First-principles data

the aqueous cleavage of the Si-O bond of Si(OH)3-OAl(OH)2(H2O) (a cluster model of a silicate of Al) by HF with H3O⁺ (3 further explicit waters, etchant at 1 mol/L, its parts already together, associative path) was studied in r2SCAN-D4/SMD//B3LYP-D4 (remark: this method missed its lab check; the change with temperature is unreliable; the metal has fewer neighbors than in many solids, so may react far more easily than its film; the metal may hold too few waters; forms with a further bridge, which can be much lower, were left out), where its log10 of the Eyring rate per bond in s⁻¹ (80 °C, 1 mol/L of preassociated etchant) equals 4.8.
Within HSE06 on r2SCAN geometries, an In atom (bonded to 4 O at 1.98 to 2.12 Å) in amorphous In-Ga oxide (In:Ga = 3:1) (defect-free, quenched sample 2) (remark: such values missed their lab check, which had only other elements; a learned potential made the glass) is found to have a quadrupole coupling C_Q of ¹¹⁵In of -350 MHz.
Within transition-state theory on r2SCAN-D4//ωB97M-V, the gas-phase reaction WBr5 + H2 → WHBr4 + HBr (remark: not checked against measurements; spin-orbit coupling is treated only roughly) is found to have a log10 of the rate per molecule in s⁻¹ under 100 Pa of the co-reactant (200 °C) of -5.8, a log10 of the rate per molecule in s⁻¹ under 100 Pa of the co-reactant (300 °C) of -4.1 and a log10 of the rate per molecule in s⁻¹ under 100 Pa of the co-reactant (400 °C) of -3.0.
Within r2SCAN+rVV10, H2O adsorbed on a full inhibitor layer of methanesulfonic acid (bound by MeSO3H → CH3SO3* + ½ H2; 6.1 per nm²) on clean W(110) (in-plane cell area 1.48 nm²) (remark: includes a rearrangement of the surface) is found to have a shortest distance from the molecule's O to the surface's W of 2.14 Å, a shortest distance from the molecule's H to the surface's O of 1.86 Å and a net Bader charge of the adsorbed molecule of 0.07 e.
Pt3Bi2S2 [I213] (relaxed using the r2SCAN functional) was studied in r2SCAN + Boltzmann transport with a constant relaxation time (remark: this method missed its lab check on Hall coefficients for a constant mean free path), where its ordinary weak-field Hall coefficient at 295 K (negative if electron-like) equals 11.2 ×10⁻¹⁰ m³/C.
Within ωB97X-D3(BJ), the gas-phase reaction Hf(CH3O)3Cp + cyclo[NHSiH2NHSiH2] → Hf(NHSiH2NHSiH2(cyclo[CHCHCHCHCH]))(CH3O)3 (second reactant: a molecular model of a silazane ring of two Si; surface modeled: silicon nitride) (remark: another of the model's groups binds in the highest saddle, which may lie too low; a structure keeps a stray imaginary mode) is found to have an activation entropy at 298 K and 1 bar (from separated reactants, singlet path) of -200.8 J/(mol K) and a zero-point contribution to the activation enthalpy (from separated reactants, singlet path) of 7.7 kJ/mol.
the reaction [In(NH3)3(H2O)3]³⁺ + NH3 ⇌ [In(NH3)4(H2O)2]³⁺ + H2O in aqueous solution was studied in r2SCAN-D4/SMD//B3LYP-D4 with no outer waters (remark: the same calculation in ωB97M-V/SMD missed its lab check; the method's mean absolute error on like measurements is 8.8 log units), where its log10 of the binding constant at 25 °C equals 6.3.
Substitutional phosphorus on the silicon site complexed with an oxygen vacancy in zircon-type hafnium silicate (ground-state structure at each charge state q) was studied in DD-r2SCAN (remark: not checked against measurements), where its transition level above valence band (+1/-1) equals 6.68 eV, its pressure coefficient of the transition level's height above the valence band (+1/-1) equals 16 meV/GPa and its pressure coefficient of the transition level's depth below the conduction band (+1/-1) equals 8 meV/GPa.